Computed values

r²SCAN+U predicts that Co3MnF12 (C2/c, no. 15) has a ΔHf of -2.29 eV atom⁻¹. PBEsol+DMFT at 600 K with a fixed double counting, paramagnetic gives Ba3Fe2B4C4AsP (Aea2, no. 41) (double counting: fixed, bands: pbesol, kelvin: 600) a DMFT bandgap Eg in the PM phase of 0.0 eV, a correlation-induced mass enhancement calculated with DMFT of 2.18, a Sommerfeld parameter γ per f.u. in dynamical mean-field theory (DMFT) of 21.5 mJ/(mol K²), a largest dynamically screened local magnetic moment along a single axis in the paramagnetic phase (DMFT) of 0.94 Bohr magnetons and a maximum root-mean-square z component of the instantaneous local moment in DMFT of 2.04 Bohr magnetons. r2SCAN meta-GGA predicts that Hf7Si (P-6m2, no. 187) has a volume per atom of 20.9 Å3/atom. r2SCAN meta-GGA gives Li3Nb4O12 (P1) a ΔHf of -2.66 eV atom⁻¹. r²SCAN+rVV10 gives In2GeS(110) (I-42d, no. 122) a surface energy γ of 0.62 J m-2. r2SCAN meta-GGA gives In2RuVO8 (P2/c, no. 13) a calculated VBM–CBM gap of 0.97 eV. r²SCAN+rVV10 gives MgHg3O4 (C2, no. 5) a mass per unit volume of 10.16 g/cc, an energy relative to competing phases of 49 meV/atom and a crystal binding energy relative to isolated atoms of 2.97 eV atom⁻¹. r²SCAN+U predicts that CuNiO2 (I4_1/amd, no. 141) has a bulk modulus of 179 GPa.